Simulation summary

r2SCAN meta-GGA gives intermetallic Sc3MnCo8 in R3m, no. 160 a mean Bader charge (Sc) of 1.50 e, a mean Bader charge (Mn) of 0.41 e and a mean Bader charge (Co) of -0.61 e.

r2SCAN meta-GGA gives Fr3AmSb2O6 in P-3m1, no. 164 a mean Bader charge (Fr) of 0.83 e, a mean Bader charge (Am) of 2.15 e, a mean Bader charge (Sb) of 1.69 e and a mean Bader charge (O) of -1.34 e.

r2SCAN+rVV10 gives potassium lanthanum copper sulfide (KLa2CuS4) in Cmcm, no. 63 a mean Bader charge (K) of 0.84 e, a mean Bader charge (La) of 1.88 e, a mean Bader charge (Cu) of 0.44 e and a mean Bader charge (S) of -1.26 e.

r2SCAN+rVV10 gives C21H15NO3 in P-1, no. 2 a mean Bader charge (C) of 0.16 e, a mean Bader charge (H) of 0.10 e, a mean Bader charge (O) of -1.20 e and a mean Bader charge (N) of -1.28 e.

r2SCAN+U+rVV10 predicts that Cs2NiO2 in I4/mmm has a mean Bader charge (Cs) of 0.82 e, a mean Bader charge (Ni) of 0.74 e and a mean Bader charge (O) of -1.19 e.

r2SCAN meta-GGA predicts that CaPd2Sn2 in P4/nmm has a mean Bader charge (Ca) of 1.46 e, a mean Bader charge (Pd) of -0.91 e and a mean Bader charge (Sn) of 0.18 e.

r2SCAN meta-GGA gives Ag3Ga7 in C2/m a mean Bader charge (Ag) of -0.20 e and a mean Bader charge (Ga) of 0.09 e.

r2SCAN+rVV10 predicts that C14H34N4O4 in P-1, no. 2 has a mean Bader charge (C) of 0.38 e, a mean Bader charge (H) of 0.15 e, a mean Bader charge (O) of -1.24 e and a mean Bader charge (N) of -1.34 e.